α-MnTe in P63/mmc, transition: Néel by r2SCAN+rVV10 fit to orders, Monte Carlo -> Néel temperature T_N from a fit to the energies of magnetic orderings 412 K [expt.: Néel temperature = 307 K (NiAs (B8_1) type, from susceptibility maximum, resistivity and specific heat anomalies)]
NiCoF5 in C2, no. 5 by r2SCAN+U fit to orders, Monte Carlo -> Néel temperature T_N from a fit to the energies of magnetic orderings 149 K
PbNiO3 in R3c by r2SCAN+U fit to orders, Monte Carlo -> Néel temperature T_N from a fit to the energies of magnetic orderings 131 K
CrVO(PO4) in C2/c, no. 15, transition: Néel by r2SCAN+rVV10 fit to orders, Monte Carlo -> Néel temperature T_N from a fit to the energies of magnetic orderings 240 K
Mn2F5 in P4/n, no. 85 by r2SCAN+U fit to orders, Monte Carlo -> Néel temperature T_N from a fit to the energies of magnetic orderings 97 K [expt.: Mn2F5 (phase not stated): Néel temperature = 54 K (magnetic measurements)]
RbCoF4 in P21/c, no. 14 by r2SCAN+U fit to orders, Monte Carlo -> Néel temperature T_N from a fit to the energies of magnetic orderings 177 K
Ni7O8 in Fm-3m, no. 225, transition: Néel by r2SCAN+U fit to orders, Monte Carlo -> Néel temperature T_N from a fit to the energies of magnetic orderings 301 K
CuMnTeI in I212121, no. 24, transition: Néel by r2SCAN fit to orders, Monte Carlo -> Néel temperature T_N from a fit to the energies of magnetic orderings 174 K
AgPdMoCl6 in P21212, no. 18, transition: Néel by r2SCAN+U+rVV10 fit to orders, Monte Carlo -> Néel temperature T_N from a fit to the energies of magnetic orderings 342 K
perovskite RbMnF3, transition: Néel by r2SCAN+U fit to orders, Monte Carlo -> Néel temperature T_N from a fit to the energies of magnetic orderings 75 K [expt.: Néel temperature = 83 K (perovskite)]
cubic perovskite TlMnCl3, transition: Néel by r2SCAN+U fit to orders, Monte Carlo -> Néel temperature T_N from a fit to the energies of magnetic orderings 105 K [expt.: TlMnCl3 (phase not stated): Néel temperature = 118 K (neutron scattering)]
MnPdF5 in C2/c, no. 15 by r2SCAN+U fit to orders, Monte Carlo -> Néel temperature T_N from a fit to the energies of magnetic orderings 147 K
Fe2VO5 in C2/c, no. 15, transition: Néel by r2SCAN+U fit to orders, Monte Carlo -> Néel temperature T_N from a fit to the energies of magnetic orderings 263 K
Co2(PO4)F in I41/amd, no. 141, transition: Néel by r2SCAN+U fit to orders, Monte Carlo -> Néel temperature T_N from a fit to the energies of magnetic orderings 44 K [expt.: Co2(PO4)F (phase not stated): Néel temperature = 14 K (magnetic susceptibility)]
VPSe3 in R-3, no. 148, transition: Néel by r2SCAN+rVV10 fit to orders, Monte Carlo -> Néel temperature T_N from a fit to the energies of magnetic orderings 279 K
calcite-type FeBO3, transition: Néel by r2SCAN+U fit to orders, Monte Carlo -> Néel temperature T_N from a fit to the energies of magnetic orderings 303 K [expt.: Néel temperature = 348.35 K (single crystal)]
CoCrO(PO4) in C2/c, no. 15, transition: Néel by r2SCAN+U fit to orders, Monte Carlo -> Néel temperature T_N from a fit to the energies of magnetic orderings 71 K
MnO in Pbca, no. 61, transition: Néel by r2SCAN+U fit to orders, Monte Carlo -> Néel temperature T_N from a fit to the energies of magnetic orderings 181 K [expt.: MnO (rock-salt, Fm-3m): Néel temperature = 116 K (neutron diffraction)]
MnH2F4 in Fdd2, no. 43, transition: Néel by r2SCAN+U fit to orders, Monte Carlo -> Néel temperature T_N from a fit to the energies of magnetic orderings 27 K
BaFe2O4 in Cmc21, no. 36, transition: Néel by r2SCAN+U fit to orders, Monte Carlo -> Néel temperature T_N from a fit to the energies of magnetic orderings 725 K [expt.: Néel temperature = 880 K (orthorhombic)]
PbMn2O4 in Ama2, transition: Néel by r2SCAN+U+rVV10 fit to orders, Monte Carlo -> Néel temperature T_N from a fit to the energies of magnetic orderings 83 K
PrMoO3 in Pnma, transition: Néel by r2SCAN+U fit to orders, Monte Carlo -> Néel temperature T_N from a fit to the energies of magnetic orderings 227 K
Sr2FeSbO6 in P21/c, no. 14, transition: Néel by r2SCAN+U fit to orders, Monte Carlo -> Néel temperature T_N from a fit to the energies of magnetic orderings 353 K [expt.: Sr2FeSbO6 (perovskite): Néel temperature = 36 K]
K2CrOF5 in Cmcm by r2SCAN+U fit to orders, Monte Carlo -> Néel temperature T_N from a fit to the energies of magnetic orderings 1 K
Li2CrCl2F2 in Fdd2, no. 43, transition: Néel by r2SCAN+U fit to orders, Monte Carlo -> Néel temperature T_N from a fit to the energies of magnetic orderings 25 K
SrMnP2 in Amm2, transition: Néel by r2SCAN fit to orders, Monte Carlo -> Néel temperature T_N from a fit to the energies of magnetic orderings 373 K
perovskite TlCoF3 by r2SCAN+U fit to orders, Monte Carlo -> Néel temperature T_N from a fit to the energies of magnetic orderings 109 K [expt.: Néel temperature = 94 K]
CaVHO2 in P4/mmm, no. 123 by r2SCAN fit to orders, Monte Carlo -> Néel temperature T_N from a fit to the energies of magnetic orderings 453 K
BaFe2Se2S2 in C2/m, transition: Néel by r2SCAN fit to orders, Monte Carlo -> Néel temperature T_N from a fit to the energies of magnetic orderings 720 K
cubic RbNiF3 in Pm-3m, no. 221 by r2SCAN+U fit to orders, Monte Carlo -> Néel temperature T_N from a fit to the energies of magnetic orderings 168 K
RbFeZnP2 in Cccm, no. 66, transition: Néel by r2SCAN fit to orders, Monte Carlo -> Néel temperature T_N from a fit to the energies of magnetic orderings 606 K
FeClF2 in P42/mnm, no. 136, transition: Néel by r2SCAN+U fit to orders, Monte Carlo -> Néel temperature T_N from a fit to the energies of magnetic orderings 192 K